Simulation summary

In experiments on GaP0.6As0.4 (alloy, F-43m), the smallest direct gap is 2.16 eV (polycrystal, 1e+17 carriers per cm³, 300 K, electroreflectance). When Ga5P3As2 (space group R3m) is calculated with WC, the computed smallest valence-to-conduction band gap at the same k-point is 0.686 eV.

When Li1 Sb1 Se2 (space group Cm) is calculated with PBEsol (remark: doubtful: the gap is so narrow that the bands may be crossed or inverted), the computed smallest valence-to-conduction band gap at the same k-point is 0.071 eV.

When AlInO3 (space group R3c) is calculated with r2SCAN, the computed smallest valence-to-conduction band gap at the same k-point is 3.101 eV.

We ran HSE06@PBE on a two-dimensional (2D) nanosheet of ordered MoSe0.5S1.5 (uniaxial Δa/a_0 = -1.2%, with a the shortest lattice vector) and found that its computed smallest valence-to-conduction band gap at the same k-point is 2.326 eV.